When Sc4SbBi3 (P2/c) is calculated with PET-MAD-S 1.6 (machine-learned potential), the E_form is -0.9 eV/atom.

When ZrRhCuSi2 (I-4m2) is calculated with GGA-PBEsol, the E_form is -0.8 eV/atom.

When CsMo3S3 (P6_3/m) is calculated with PET-MAD-S 1.6+D3(BJ) (machine-learned potential), the E_form is -1.0 eV/atom.

When PbHf2ZrO7 (P21/m) is calculated with SevenNet-l3i5+D3(BJ) (machine-learned potential), the E_form is -3.1 eV/atom.

We ran HSE on Fe5Rh (C2/m) (remark: doubtful: it includes the strain energy of another functional's geometry) and found that its E_form is -0.2 eV/atom.

When ZrV3Mo2Ge4 (Amm2) is calculated with PET-OMat-S (machine-learned potential), the E_form is -0.3 eV/atom.

When trigonal silver fulminate (AgNCO) is calculated with r²SCAN+D3(BJ) (remark: doubtful: it includes the strain energy of another functional's geometry), the E_form is 0.4 eV/atom.

When BaN3Cl (P2_1/m) is calculated with r²SCAN, the E_form is -1.1 eV/atom.

We ran AM05 on 9R-barium germanate (remark: doubtful: it includes the strain energy of another functional's geometry) and found that its E_form is -2.2 eV/atom.

We ran DFT-LDA on geikielite (magnesium metatitanate) (remark: doubtful: it includes the strain energy of another functional's geometry) and found that its E_form is -3.4 eV/atom. In experiments on MgTiO3 (R-3), the formation enthalpy is -1571.8 kJ/mol, or -3.2581 eV/atom (298 K).

We ran HSE on Sc4CoRh5Sn4 (Pm) and found that its E_form is -1.0 eV/atom.

When YbNiAl (P-62m) is calculated with r²SCAN+rVV10 (remark: doubtful: it includes the strain energy of another functional's geometry), the E_form is -0.5 eV/atom.

We ran HSE on Y4In3GaAl8 (I4/mmm) and found that its E_form is -0.5 eV/atom.

When ZrBr2 (R-3) is calculated with r²SCAN+D3(BJ), the E_form is -1.6 eV/atom. Experimentally, ZrBr2 (phase not stated) has a formation enthalpy of -1.44 eV/atom.

When a sheet of Hf3S2Se3Te (Cm) (1-layer-thick film) is calculated with r²SCAN+D3(BJ), the E_form is -1.5 eV/atom.

When Cs2TeO2F4 (C2/m) is calculated with SevenNet-l3i5 (machine-learned potential), the E_form is -2.1 eV/atom.

When CrWTiHf2N5 (Imm2) is calculated with r²SCAN (remark: doubtful), the E_form is -1.3 eV/atom.

When Ga2GeTe (I-42d) is calculated with PET-OMat-S+D3(BJ) (machine-learned potential), the E_form is -0.2 eV/atom.

When Ga3NP2 (Imm2) is calculated with HSE, the E_form is -0.4 eV/atom.

When Mg2Mo4Ni5Rh (I4/mmm) is calculated with GGA-PBEsol, the E_form is -0.1 eV/atom.

When Rh3Pt (P4/mmm) is calculated with r²SCAN+rVV10 (remark: doubtful: it includes the strain energy of another functional's geometry), the E_form is 0.0 eV/atom.

We ran MS-PBEl on ScCuAg4 (R3m) (remark: doubtful: it includes the strain energy of another functional's geometry) and found that its E_form is -0.1 eV/atom.

When Al3Ga3N5P (P1) is calculated with PBEsol+D3 (remark: doubtful: it includes the strain energy of another functional's geometry), the E_form is -1.0 eV/atom.

We ran HSE on Ti2MoAu (Fm-3m) (remark: doubtful: it includes the strain energy of another functional's geometry) and found that its E_form is -0.3 eV/atom.